Computed values

binary-encounter-Bethe (BEB) theory on Hartree-Fock orbitals with an ωB97M-V threshold predicts that gaseous SiMe2(NiPr2) (name: (diisopropylamido)dimethylsilicon) (remark: this method missed its lab check) has a peak electron-impact total ionization cross section (TICS) of 27.1 Å².

binary-encounter-Bethe (BEB) theory on G0W0 levels//ωB97X-D3(BJ) predicts that gaseous Co(NH2)2 (name: diamidocobalt) (remark: not checked against measurements) has a peak electron-impact total ionization cross section (TICS) of 10.0 Å² and an electron energy at the ionization cross section maximum of 84 eV.

binary-encounter-Bethe (BEB) theory on G0W0 levels//ωB97X-D3(BJ) gives gaseous InCl2(NSi2H6) (name: dichloro(disilylamido)indium) (remark: this method missed its lab check) a peak electron-impact total ionization cross section (TICS) of 21.0 Å².

binary-encounter-Bethe (BEB) theory on G0W0 levels//ωB97X-D3(BJ) gives gaseous RhCp(CO)(N2) (name: carbonyl(cyclopentadienyl)(dinitrogen)rhodium) (remark: not checked against measurements) a peak electron-impact total ionization cross section (TICS) of 24.8 Å² and an electron energy at the ionization cross section maximum of 78 eV.

binary-encounter-Bethe (BEB) theory on Hartree-Fock orbitals with an ωB97M-V threshold gives gaseous GeMe3(CH2tBu) (name: trimethyl(neopentyl)germane) (remark: this method missed its lab check) a peak electron-impact total ionization cross section (TICS) of 25.4 Å².

binary-encounter-Bethe (BEB) theory on G0W0 levels//ωB97X-D3(BJ) gives gaseous MnI3 (name: manganese triiodide) (remark: not checked against measurements; spin-contaminated) a peak electron-impact total ionization cross section (TICS) of 19.6 Å² and an electron energy at the ionization cross section maximum of 56 eV.

binary-encounter-Bethe (BEB) theory on G0W0 levels//ωB97X-D3(BJ) gives gaseous Pd(allyl)(NH2) (name: (allyl)(amido)palladium) (remark: not checked against measurements) a peak electron-impact total ionization cross section (TICS) of 18.2 Å² and an electron energy at the ionization cross section maximum of 74 eV.

binary-encounter-Bethe (BEB) theory on G0W0 levels//ωB97X-D3(BJ) predicts that gaseous InMeF(dmp) (name: (3-dimethylaminopropyl)fluoro(methyl)indium) (remark: this method missed its lab check) has a peak electron-impact total ionization cross section (TICS) of 25.4 Å².

binary-encounter-Bethe (BEB) theory on G0W0 levels//ωB97X-D3(BJ) predicts that gaseous MoS2 (name: molybdenum disulfide) (remark: not checked against measurements) has a peak electron-impact total ionization cross section (TICS) of 14.2 Å² and an electron energy at the ionization cross section maximum of 59 eV.

binary-encounter-Bethe (BEB) theory on Hartree-Fock orbitals with an ωB97M-V threshold predicts that gaseous GeH3(hmds) (name: (bis(trimethylsilyl)amino)germane) (remark: this method missed its lab check) has a peak electron-impact total ionization cross section (TICS) of 29.4 Å².

binary-encounter-Bethe (BEB) theory on Hartree-Fock orbitals with an ωB97M-V threshold gives gaseous PO2H (name: hydridodioxophosphorus) (remark: this method missed its lab check) a peak electron-impact total ionization cross section (TICS) of 5.38 Å².

binary-encounter-Bethe (BEB) theory on Hartree-Fock orbitals with an ωB97M-V threshold gives gaseous SiMe2(SiH3) (name: dimethyl(silyl)silicon) (remark: this method missed its lab check) a peak electron-impact total ionization cross section (TICS) of 14.0 Å².

binary-encounter-Bethe (BEB) theory on G0W0 levels//ωB97X-D3(BJ) gives gaseous ZnHBr (name: bromohydridozinc) (remark: this method missed its lab check) a peak electron-impact total ionization cross section (TICS) of 7.70 Å².

binary-encounter-Bethe (BEB) theory on Hartree-Fock orbitals with an ωB97M-V threshold predicts that gaseous AsH2(NMe2) (name: (dimethylamino)arsine) (remark: this method missed its lab check) has a peak electron-impact total ionization cross section (TICS) of 12.4 Å².

binary-encounter-Bethe (BEB) theory on G0W0 levels//ωB97X-D3(BJ) predicts that gaseous BBr2 (name: boron dibromide) (remark: this method missed its lab check) has a peak electron-impact total ionization cross section (TICS) of 10.3 Å².

binary-encounter-Bethe (BEB) theory on G0W0 levels//ωB97X-D3(BJ) predicts that gaseous MoF5(SH) (name: pentafluoro(sulfanyl)molybdenum) (remark: not checked against measurements) has a peak electron-impact total ionization cross section (TICS) of 13.5 Å² and an electron energy at the ionization cross section maximum of 102 eV.

binary-encounter-Bethe (BEB) theory on G0W0 levels//ωB97X-D3(BJ) predicts that gaseous InH3(SMe2) (name: (dimethyl sulfide)trihydridoindium) (remark: this method missed its lab check) has a peak electron-impact total ionization cross section (TICS) of 15.9 Å².

binary-encounter-Bethe (BEB) theory on G0W0 levels//ωB97X-D3(BJ) predicts that gaseous LuI2 (name: lutetium diiodide) (remark: not checked against measurements) has a peak electron-impact total ionization cross section (TICS) of 16.0 Å² and an electron energy at the ionization cross section maximum of 56 eV.

binary-encounter-Bethe (BEB) theory on Hartree-Fock orbitals with an ωB97M-V threshold predicts that gaseous AlCl(NCO) (name: chloro(isocyanato)aluminium) (remark: this method missed its lab check) has a peak electron-impact total ionization cross section (TICS) of 9.72 Å².

binary-encounter-Bethe (BEB) theory on G0W0 levels//ωB97X-D3(BJ) gives gaseous Co(O)H (name: hydridooxocobalt) (remark: not checked against measurements) a peak electron-impact total ionization cross section (TICS) of 5.54 Å² and an electron energy at the ionization cross section maximum of 98 eV.

binary-encounter-Bethe (BEB) theory on G0W0 levels//ωB97X-D3(BJ) gives gaseous TiO(OH)2 (name: dihydroxooxotitanium) (remark: not checked against measurements) a peak electron-impact total ionization cross section (TICS) of 9.36 Å² and an electron energy at the ionization cross section maximum of 92 eV.

binary-encounter-Bethe (BEB) theory on Hartree-Fock orbitals with an ωB97M-V threshold gives gaseous InCl2(iPr-amd) (name: dichloro(N,N'-diisopropylacetamidinato)indium) (remark: this method missed its lab check) a peak electron-impact total ionization cross section (TICS) of 32.5 Å².

binary-encounter-Bethe (BEB) theory on G0W0 levels//ωB97X-D3(BJ) predicts that gaseous B(O)H (name: hydridooxoboron) (remark: this method missed its lab check) has a peak electron-impact total ionization cross section (TICS) of 3.51 Å².

binary-encounter-Bethe (BEB) theory on G0W0 levels//ωB97X-D3(BJ) gives gaseous SbO2F (name: fluorodioxoantimony) (remark: this method missed its lab check) a peak electron-impact total ionization cross section (TICS) of 7.87 Å².